H-transfer step from adsorbed HCOOH to the Rh(100) surface, HCOOH* → HCOO* + H*
functional: rev-vdW-DF2
remark: not checked against measurements
ΔE of reaction with adsorbates at infinite separation: -0.68 eV

cyclo[CCCH2CH2CHCHCH2CH2]* + O* → cyclo[CCCH2CH2CCHCH2CH2]* + OH* on Ir(100)
functional: optB88-vdW//rev-vdW-DF2
remark: not checked against measurements
ΔE of reaction with adsorbates at infinite separation: -0.46 eV

reaction Ru(Me-amd)2(CO)2* → Ru(Me-amd)(CO)2* + Me-amd* on Ru(0001), Me-amd: N,N'-dimethylacetamidinate
functional: rev-vdW-DF2
remark: this method puts whole depositions too far uphill; a ligand is bound by another atom than usual
ΔE of reaction with adsorbates at infinite separation: -0.67 eV